LDA on r2SCAN+rVV10 geometries predicts that an antipolar o-HfO<sub>2</sub> (011) film (Pbca, freestanding, 8 cation layers thick) (Miller indices referred to a 10.0 × 5.2 × 5.0 Å cell, clean surface) (remark: not checked against measurements) has a γ<sub>surf</sub> (mean of both faces) of 2.07 J/m², a ΔE vs. bulk monoclinic (P21/c) of 612.9 meV per cation, an energy of the uncleaved crystal above the bulk monoclinic phase (space group P21/c) of 28.9 meV per cation and a magnitude of the vacuum-level offset between the two faces of 0.00 eV.
HSE06 on r2SCAN+rVV10 geometries predicts that a freestanding (010)-oriented ZrO<sub>2</sub> thin film 8 cation layers thick, cut from the ferroelectric orthorhombic Pca2_1 phase (polar c axis, 2 O replaced with F (2 F per O) on each face of a 27 Å² surface cell) (remark: not checked against measurements) has a γ<sub>surf</sub> (mean of both faces, relative to the crystal and free HF and H2O at 0 K) of -1.09 J/m², an energy above the monoclinic bulk (space group P21/c), with HF and H<sub>2</sub>O referenced to the free molecules at 0 K of -165.7 meV per cation, an energy of the uncleaved crystal above the bulk monoclinic phase (space group P21/c) of 62.7 meV per cation, a formation energy of the F-substituted slab from the clean slab and HF with loss of H<sub>2</sub>O, per O replaced by 2 F (negative if favourable) of -2.375 eV, a magnitude of the vacuum-level offset between the two faces of 0.00 eV and an ionisation energy minus that of the adsorbate-free film (taken from the bulk valence band edge, mean of both sides) of 0.30 eV.